Crystal  Space group  Functional  Result
AgZnInTe<sub>3</sub>  Cm  r2SCAN+rVV10  density 5.88 g cm⁻³; decomposition energy (negative if stable) 14 meV atom⁻¹; cohesive energy of the solid 2.88 eV/atom
SrHfSb<sub>2</sub>  R-3m  r2SCAN+rVV10  density 7.14 g cm⁻³; decomposition energy (negative if stable) -23 meV atom⁻¹; cohesive energy of the solid 4.48 eV/atom; N(E<sub>F</sub>) 0.17 per eV per atom